Simulation summary

- rhombohedral ordered Cd0.6Hg0.4S (R3m), -1% uniaxial strain along [0001]: CAM-B3LYP calculated direct band gap 3.604 eV, energy relative to the unstrained structure 0.628 meV atom⁻¹, stress along the uniaxial loading direction (positive for tension) -0.780 GPa
- Cs2Na2SeTe (P4mm): hybrid DFT (HSE06) calculated direct band gap 2.898 eV